DFT results

| Crystal | System | Theory | Remark | Bond dissociation energy (BDE) at 0 K [eV] |
|---|---|---|---|---|
| gas-phase dissociation Ta(NtBu)(NMe2)2 → Ta(NtBu)(NMe2) + NMe2 | - | PBE0-D3(BJ)//ωB97X-D3(BJ) | not checked against measurements | 3.93 |
| the gas-phase dissociation MeSO3H → CH3SO3 + H | parent molecule: methanesulfonic acid | B2GP-PLYP-D3(BJ)//ωB97X-D3(BJ) | not checked against measurements | 4.54 |
| the gas-phase dissociation Si(allyl)H3 → SiH3 + allyl | - | CCSD(T)//ωB97X-D3(BJ) | not checked against measurements | 3.06 |
| gas-phase dissociation PtHMe3 → PtHMe2 + CH3 | - | B2GP-PLYP-D3(BJ)//ωB97X-D3(BJ) | not checked against measurements | 1.87 |
| gas-phase dissociation EtPO3H2 → CH2P(O)(OH)2 + CH3 | parent molecule: ethylphosphonic acid | ωB97M-V//ωB97X-D3(BJ) | not checked against measurements | 3.88 |
| reaction CoH(CO)(g) → Co(CO)(g) + H(g) | - | ωB97M-V//ωB97X-D3(BJ) | not checked against measurements; spin-contaminated | 3.06 |
| gas-phase dissociation GeCl3(OiPr) → GeCl3 + OiPr | - | ωB97M-V//ωB97X-D3(BJ) | not checked against measurements | 3.68 |
| gas-phase dissociation TiCp2 → TiCp + Cp | - | r2SCAN-D4//ωB97X-D3(BJ) | not checked against measurements; a ground state's spin is unsure | 4.68 |